rhombohedral ordered In0.5Ga0.5Te [R-3m] by BLYP (remark: doubtful: it includes the strain energy of another functional's geometry) → ΔHf -0.1 eV/atom
orthorhombic NaLaHf2O6 [Imm2] by GGA-PBEsol → ΔHf -3.4 eV/atom
cubic ordered In0.75Ga0.25P [P-43m] by GGA-PBE → ΔHf -0.3 eV/atom
orthorhombic ordered In0.5Ga0.5Sb [Pmn21] by MACE-MPA-0+D3(BJ) (machine-learned potential) → ΔHf -0.1 eV/atom
tetragonal Zr2Au [I4/mmm] by GGA-PBEsol → ΔHf -0.4 eV/atom
rhombohedral ordered AlSb0.5P0.5 [R3m] by GGA-PBEsol → ΔHf -0.3 eV/atom
tetragonal Mg2SnSiN4 [I-4] by SevenNet-0 (machine-learned potential) → ΔHf -0.8 eV/atom
monoclinic Y2Sc2InN5 [C2/m] by GGA-PBEsol → ΔHf -1.5 eV/atom
rhombohedral Ge2C3 [R3m] by rev-vdW-DF2 → ΔHf 0.8 eV/atom
monoclinic HfSi2N4 [Pm] by LDA (remark: doubtful: it includes the strain energy of another functional's geometry) → ΔHf -1.4 eV/atom
Ga3AsBi2 [Imm2] by PET-MAD-S 1.6 (machine-learned potential) → ΔHf -0.1 eV/atom
monoclinic SnSiGe2O8 [P2/m] by GGA-PBE → ΔHf -1.8 eV/atom
orthorhombic ZrPbH3 [Cmcm] by GGA-PBE → ΔHf -0.1 eV/atom
α-sodium disulfide by PBE+D3(BJ) (remark: doubtful: it includes the strain energy of another functional's geometry) → ΔHf -1.0 eV/atom; vs experiment: formation enthalpy -48.1 kcal/mol (298 K)
β-tin nitride [P63/m] by PET-OMAD-S (machine-learned potential) → ΔHf 0.2 eV/atom
ZrTiSeS3 [Amm2] by MACE-MPA-0 (machine-learned potential) → ΔHf -1.2 eV/atom